DFT results

Q: What does DFT (r2SCAN) give for trigonal Nb10Si6B in P-31m?
A: The nearest neighbours (Nb–B) is 2.28 Å, the nearest neighbours (Nb–Nb) is 2.63 Å and the nearest neighbours (Nb–Si) is 2.63 Å.

Q: What does hybrid DFT (HSE06) give for trigonal TlSrPuCl6 in P-31c?
A: The calculated band gap is 3.6 eV.